DFT (r2SCAN) gives Mn2CoAu [P4/mmm] a DOS at EF with SOC of 0.31 per eV per atom.
DFT (r2SCAN) predicts that Sn₂Zn₂Ca [P2₁/m] has a DOS at EF with SOC of 0.15 per eV per atom.
DFT (r2SCAN) predicts that CoIr [Pmmn] has a DOS at EF with SOC of 0.79 per eV per atom and a cohesive energy per atom with spin-orbit coupling (SOC) of 5.49 eV/atom.
r²SCAN+rVV10 predicts that Bi₅Co₂Hf₄ [P2/m] has a DOS at EF with SOC of 0.50 per eV per atom.